Within r2SCAN meta-GGA, D022 Al3Ti(112) with one adsorbed F atom per cell (110 Å² surface cell) is found to have an average Al–F bond length between deposited atoms and the substrate of 1.87 Å and an average Ti–F bond length between deposited atoms and the substrate of 2.01 Å.